Calculated properties

tetragonal NbRh₂Zn (I4/mmm); r²SCAN+D3(BJ)-ATM; DOS within ~0.2 eV of E_F 0.347 states/eV per atom; avg. Fermi velocity v_F 5.958 10⁵ m/s
alpha-Sr2VO4 (I4/mmm), Lu substituting for Sr, 1 in 10; r²SCAN-L (remark: doubtful: it includes the strain energy of another functional's geometry); energy of substitution -0.90 eV
rhombohedral SrPdF₆ (R3̄), point defect S(F), 1-in-24 replacement; DFT (r2SCAN); calculated largest gap near E_F 0.992 eV; calculated E_LUMO − E_HOMO 0.992 eV
orthorhombic Fr₄RbBr₅ (Immm); optPBE-vdW; m_e* 0.35 m0
monoclinic La₂NiAgZn (P2₁/m); r²SCAN+rVV10; heat of formation -0.31 eV/atom
Cu4CrSe4 (I-42m), neutral Cu-on-Cr antisite, 36-atom cell, from the pure elements; DFT (r2SCAN); E_f 0.99 eV
cubic SrCuGe(0 0 1) surface (P2₁3), d_slab = 12.9 Å; DFT-PBEsol; ⟨d_NN⟩ 2.584 Å; slab thickness between the outermost nuclei 11.43 Å; minimum interatomic distance 2.275 Å
tetragonal Sc₂SiO₅ (I4₁/amd), point defect Va(Si)⁰, supercell size: 32 atoms; DFT (r2SCAN); average displacement of first-nearest-neighbor atoms away from the defect site 0.151 Å; max. displacement of host atoms 0.595 Å